First-principles data

When a (111)-stacked superlattice of perovskite-structured BaTiO3 and CaTiO3 (2 and 2 cation planes in turn, stress-free, space group R3) is calculated with r2SCAN+rVV10 (remark: not checked against measurements), the average Ba bond length is 2.788 angstrom, the minimum first-shell bond length R_min of Ba is 2.685 angstrom, the Ba effective coordination number is 11.6, the largest Ba displacement magnitude u_max from ideal positions is 0.09 angstrom, the average Ca bond length is 2.578 angstrom and the minimum first-shell bond length R_min of Ca is 2.456 angstrom. We ran r2SCAN+rVV10 on perovskite BaTiO3 with 4 La for Ba and 4 Ga for Ti in 8 formula units (one quasi-random cell, stress-free, space group Cc) (remark: not checked against measurements) and found that its average Ba bond length is 2.824 angstrom, its minimum first-shell bond length R_min of Ba is 2.706 angstrom, its Ba effective coordination number is 11.7, its largest Ba displacement magnitude u_max from ideal positions is 0.05 angstrom, its average La bond length is 2.692 angstrom and its minimum first-shell bond length R_min of La is 2.544 angstrom.